Simulation summary

formula  case  method  result
first transition state in the aqueous cleavage of the In-O bond of [In(OH)3-OSi(OH)3]⁻ (a cluster model of a silicate of In) by H2O2 (keeping its O-O bond)  3 further explicit waters, etchant at 1 mol/L, a path on which the metal first binds the new group; at this point: In-O forms  ωB97M-V/SMD//B3LYP-D4  In–O(leaving group) Wiberg bond index 0.39
intermediate (INT) along the aqueous-phase pathway for In–O bond breaking by Cl⁻ in the In(OH)2(H2O)-OIn(OH)2(H2O) cluster model of In2O3  3 further explicit waters, etchant at 1 mol/L, a path on which the metal first binds the new group; at this point: with the bond whole and a new group other than water on the metal  ωB97M-V/SMD//B3LYP-D4  In–O(leaving group) Wiberg bond index 0.34
first transition state in the aqueous cleavage of the In-O bond of In(OH)2(H2O)-OSi(OH)3 (a cluster model of a silicate of In) by HF with H3O⁺  3 further explicit waters, etchant at 1 mol/L, its parts already together, a path on which the metal first binds the new group; at this point: In-F forms  ωB97M-V/SMD//B3LYP-D4  In–O(leaving group) Wiberg bond index 0.52; IAO partial charge of the central In 1.62 e; IAO charge on the leaving O -1.06 e; WBI of the forming In–F bond 0.14
second intermediate in the aqueous cleavage of the In-O bond of In(OH)2(H2O)-OSi(OH)3 (a cluster model of a silicate of In) by HF2⁻  3 further explicit waters, etchant at 1 mol/L, a path on which the metal first binds the new group; at this point: with the bond whole and a new group other than water on the metal  ωB97M-V/SMD//B3LYP-D4  In–O(leaving group) Wiberg bond index 0.37; IAO partial charge of the central In 1.59 e; IAO charge on the leaving O -1.04 e